DFT results

When Ba₃Mg₇Au₄ (C2/m) is calculated with r²SCAN, the Ba 5d PDOS at EF (states/eV/Ba atom) is 1.10 and the Au 5d PDOS at EF (states/eV/Au atom) is 0.048. When Mg2NiAu4 (I4/mmm) is calculated with r²SCAN, the Ni 3d PDOS at EF (states/eV/Ni atom) is 0.66 and the Au 5d PDOS at EF (states/eV/Au atom) is 0.084.